DFT results

crystal  space group  case  method  remark  result
monoclinic ordered Hf$_{0.5}$Zr$_{0.5}$O$_{2}$  Pc  Ga$_{Hf}$, polar orthorhombic phase, Hf and Zr in alternate (001) planes, charge +1, spin 1, about C1 symmetry, nucleus: O with 1 Ga at 2.01 Å, 1 Zr at 2.35 Å and 1 Hf at 2.47 Å, with the most spin  PBEsol on HSE06 geometries  a lower, rearranged state exists  isotropic ¹⁷O hyperfine constant A$_{iso}$ -13.5 MHz; axial component of the ¹⁷O hyperfine tensor, (A∥ − A$_{iso}$)/2 -44.0 MHz; ¹⁷O NQCC -7.71 MHz; spin-up minus spin-down electron count in the atom's Voronoi cell 0.648 electrons
gaseous Pt(iPrCp)2  -  -  ωB97M-V//PBE0-D3(BJ)  -  ground-state spin multiplicity (2S+1) 1